Simulation summary

crystal & symmetry & case & experiment & theory & remark & result \\
\hline
trigonal Hg$_{4}$S$_{3}$Se & P3m1 & - & - & PET-MAD-S 1.6 (machine-learned potential) & - & average volume per atom 27.0 A^3/atom \\
monoclinic Sn$_{5}$GeSi$_{2}$ & Cm & - & - & GFN1-xTB (tight binding) & - & Debye temperature derived from elastic moduli 209.8 K \\
Sc2AlN3 & C2/m & - & - & revPBE & - & hole effective mass m$_{h}$* harmonically averaged over directions 0.420 m₀ \\
Al6P5As & P3m1 & - & - & MACE-MPA-0 (machine-learned potential) & - & E$_{form}$ -0.61 eV per atom \\
Pt$_{2}$SSe$_{3}$ & - & atomically thin sheet & - & r2SCAN & - & average distance from each atom to its closest neighbor 2.456 Å; height difference Δz between the highest and lowest atoms 2.695 Å; unit-cell edge length a 6.339 Å; lattice constant b 7.320 Å; avg. NN distance at the Pt site (6 neighbors) 2.482 Å \\
tetragonal La$_{2}$MnHfO$_{6}$ & P4/mmm & - & - & PBEsol & - & E$_{form}$ -3.02 eV per atom \\
tetragonal Pb$_{3}$Si & P$\bar{4}$m2 & - & - & PBE & - & average volume per atom 36.9 A^3/atom \\
orthorhombic PZT 50/50 & Amm2 & - & - & r2SCAN & - & average volume per atom 13.8 A^3/atom \\
LiScAs2O7 & C2 & +1.2% uniaxial strain along [100] & - & PET-OMAD-S (machine-learned potential) & - & strain energy E$_{s}$ 0.537 meV atom⁻¹; uniaxial stress (tension positive) 1.138 GPa \\
tetragonal GeSc$_{2}$S$_{2}$Te$_{2}$ & I$\bar{4}$m2 & - & - & LDA & - & computed minimum direct energy gap 0.521 eV \\
rhombohedral KBiO$_{2}$ & R$\bar{3}$m & - & - & PBEsol & - & hole effective mass m$_{h}$* harmonically averaged over directions 2.270 m₀ \\
orthorhombic WMo & Cmmm & ε$_{biax}$ = +2% in the (010) plane & - & r2SCAN & doubtful & strain energy E$_{s}$ 17.70 meV atom⁻¹ \\
trigonal Ti$_{3}$MoS$_{7}$Se & P3m1 & +3.6% axial strain along [11$\bar{2}$0] at fixed cross-section & - & PBE+D3(BJ) & doubtful & N(E) within ~0.4 eV of E$_{F}$ 0.333 states/eV per atom \\
La2MnAlO6 & P4/mmm & - & - & PBEsol & - & average volume per atom 11.0 A^3/atom \\
PbSi3C2Ge2 & P3m1 & - & - & LDA & doubtful: it includes the strain energy of another functional's geometry & E$_{form}$ 0.22 eV per atom \\
TaWTe$_{4}$ & - & atomically thin sheet & - & PBE & - & average distance from each atom to its closest neighbor 2.760 Å; height difference Δz between the highest and lowest atoms 3.809 Å; unit-cell edge length a 3.620 Å; lattice constant b 6.271 Å; avg. NN distance at the Te site (3 neighbors) 2.783 Å \\
NaAg3I4 & P-43m & -0.75% biaxial strain in the (001) plane & - & PET-MAD-S 1.6 (machine-learned potential) & - & average volume per atom 37.3 A^3/atom \\
tetragonal NaAuO & P4/mmm & - & - & WC & - & lowest Γ-point phonon frequency excluding acoustic modes (imaginary reported as negative) -130.6 cm⁻¹ \\
rhombohedral LiHTa$_{2}$O$_{6}$ & R3 & - & - & PBEsol & - & mass per unit volume 7.066 g/cm³; average distance from each atom to its closest neighbor 1.797 Å; unit-cell edge length a 5.072 Å; avg. NN distance at the H site (6 neighbors) 2.224 Å \\
Mo4SSeTe6 & #156 & (0001) plane strained biaxially by +0.8% & - & HSE06 & - & computed electronic band gap 0.32 eV \\
SnTe & Fm-3m & on the lattice of GeTe & unstrained SnTe (cubic, Fm-3m): bulk modulus = 44.7 GPa (single crystal, 150 K, from single-crystal elastic constants) & PBE & - & bulk modulus B 88 GPa \\
orthorhombic KLaSi$_{4}$ & Pmmm & - & - & RPBE+D3 & - & N(E) within ~0.2 eV of E$_{F}$ 0.464 states/eV per atom \\
monoclinic La$_{2}$YLuO$_{6}$ & Pm & - & - & SevenNet-l3i5 (machine-learned potential) & - & E$_{form}$ -3.47 eV per atom \\
Bi2As4SeTe8 & Cm & on the lattice of Bi2Sb4SeTe8 & - & r²SCAN+rVV10 & doubtful & effective mass of electrons 0.14 m₀ \\